DFT results

a-SiO2 (4.1 OH/nm²), reaction Mo(CO)6 → Mo(CO)5* + CO at a full inhibitor layer of HCOOH (bound by HCOOH + OH* → CHO2* + H2O; 4.1 per nm²), less one molecule per cell,, surface cell area 1.45 nm², p = 10 Pa
functional: transition-state theory on optB88-vdW//r2SCAN+rVV10
remark: not checked against measurements; one patch of a glass that a learned potential made; the slab has a lower form; with estimated vibrations
log10 of the net rate per site in s⁻¹, ignoring competing reactions (150 °C): -10.6
log10 of the net rate per site in s⁻¹, ignoring competing reactions (250 °C): -8.5
log10 of the net rate per site in s⁻¹, ignoring competing reactions (350 °C): -7.1